Calculated properties

* single interstitial V atom in a-Ta₃₉Al₁₄N₄₇, relaxed from the largest voids, site-averaged: r²SCAN (remark: a learned potential made the glass) Bader charge of V (at rest) 1.15 e, Bader volume of V (at rest) 10.6 Å³, magnetic moment of V (at rest) 1.30 μB, distance from V to its nearest atom (at rest) 1.97 Å
* H₃O⁺-assisted Si–O scission of Si(NH₂)₂(OH)-OSiH₃ (SiON cluster model) by H₃PO₄ in water, associative reaction path, 1 M etchant as a preformed complex, 3 added explicit waters: r²SCAN-D4/SMD//B3LYP-D4 (remark: this method missed its lab check) Gibbs energy of the third intermediate relative to the separated reactants (adduct, 25 °C) -27.6 kJ/mol, Gibbs energy of the fourth intermediate relative to the separated reactants (adduct, 25 °C) -84.7 kJ/mol, Gibbs energy of the fifth transition state relative to the separated reactants (Si-O forms, 25 °C) -53.5 kJ/mol, Gibbs energy of the fifth intermediate relative to the separated reactants (adduct, 25 °C) -77.9 kJ/mol, Gibbs energy of the sixth intermediate relative to the separated reactants (adduct, 25 °C) -79.7 kJ/mol, Gibbs energy of the seventh intermediate relative to the separated reactants (adduct, 25 °C) -59.7 kJ/mol